Calculated properties

| crystal | system | theory | remark | maximum C–Sn–S valence angle [degrees] |
|---|---|---|---|---|
| gaseous SnMe3(SMe)⁻ | doublet, anion of: (methanethiolato)trimethyltin | ωB97X-D3(BJ) | the ion is at best metastable | 164 |